First-principles data

crystal; space group; case; theory; remark; result
tetragonal lead titanate; -; (110) biaxial strain, ε_∥ = +2%, ε_⊥ = 0; PET-MAD-S 1.6+D3(BJ) (machine-learned potential); doubtful: it relaxed to a cell whose proportions differ from the given one's by over 8%; "E(ε) − E(0) 6.735 meV per atom; average in-plane normal stress (+ tensile, − compressive) 4.084 GPa"
barium calcium tungstate (Ba₂CaWO₆); C2/m; uniaxial ε_[001] = +2%, ε_⊥ = 0; PBEsol; -; "E(ε) − E(0) 3.753 meV per atom; uniaxial normal stress (compression negative) 4.042 GPa"
TaVGa; Imma; (100) biaxial strain, ε_∥ = +1%, ε_⊥ = 0; MACE-MPA-0 (machine-learned potential); -; "E(ε) − E(0) 3.794 meV per atom; average in-plane normal stress (+ tensile, − compressive) 3.847 GPa"
Pb2SeTe; Pmm2; +2.4% uniaxial strain along [010], other dimensions held; PET-MAD-S 1.6 (machine-learned potential); -; "E(ε) − E(0) 5.047 meV per atom; uniaxial normal stress (compression negative) 1.973 GPa"
HgBe₃S₂Se₂; Pmm2; (001) plane strained biaxially by -0.8%; MACE-MPA-0 (machine-learned potential); -; "E(ε) − E(0) 0.768 meV per atom; average in-plane normal stress (+ tensile, − compressive) -0.828 GPa"
α-V2O5; Pmmn; +1% biaxial strain in the (001) plane, other dimensions held; PBEsol; -; "E(ε) − E(0) 2.652 meV per atom; average in-plane normal stress (+ tensile, − compressive) 3.298 GPa"
InAl₂NAs₂; I4̄m2; (001) plane strained biaxially by +1%; SevenNet-0 (machine-learned potential); -; "E(ε) − E(0) 0.922 meV per atom; average in-plane normal stress (+ tensile, − compressive) 0.808 GPa"
Pb₂MgSnTe₄; R3m; (112̄0) plane strained biaxially by +1%; CHGNet 0.3.0 (machine-learned potential); -; "E(ε) − E(0) -0.796 meV per atom; average in-plane normal stress (+ tensile, − compressive) -0.040 GPa"
AlIn₃P₃Sb; Pm; uniaxial ε_[100] = +2.4%, ε_⊥ = 0; r2SCAN+SOC; -; "E(ε) − E(0) 4.385 meV per atom; uniaxial normal stress (compression negative) 2.203 GPa"
ordered Sr₀.₅Ca₀.₅Sb₂; P1̄; (001) plane strained biaxially by +0.5%; PET-OMat-S (machine-learned potential); -; "E(ε) − E(0) 0.334 meV per atom; average in-plane normal stress (+ tensile, − compressive) 0.344 GPa"
W₂AlGaS₈; Cm; shear strain of +6.75% between the [010] and [100] directions; r2SCAN; -; "E(ε) − E(0) 10.13 meV per atom; tangential stress 2.423 GPa"
CuCd₂GaSe₄; I4̄; (110) plane strained biaxially by -1.2%; SevenNet-l3i5 (machine-learned potential); -; "E(ε) − E(0) 1.867 meV per atom; average in-plane normal stress (+ tensile, − compressive) -0.955 GPa"
half-Heusler TaIrGe; -; (110) plane strained biaxially by +0.8%; PBEsol; -; "E(ε) − E(0) 2.148 meV per atom; average in-plane normal stress (+ tensile, − compressive) 2.681 GPa"
MgSe₂; R3̄m; (0001) plane strained biaxially by +3.6%; AM05; -; "E(ε) − E(0) 16.10 meV per atom; average in-plane normal stress (+ tensile, − compressive) 2.778 GPa"
NbCoSi; F4̄3m; uniaxial strain ∥ [111]: +1.5%; PET-OMat-S (machine-learned potential); -; "E(ε) − E(0) 2.507 meV per atom; uniaxial normal stress (compression negative) 3.542 GPa"
Sr₂CAs₂ClBr; Cm; uniaxial strain ∥ [010]: -0.5%; PBEsol; -; "E(ε) − E(0) 0.043 meV per atom; uniaxial normal stress (compression negative) -0.097 GPa"